DFT results

lead tin oxide (PbSnO₂), 2D sheet, uniaxial Δa/a0 = +1.5% at fixed transverse dimensions, with a the shortest lattice vector | revPBE (remark: doubtful) | EA: 3.06 eV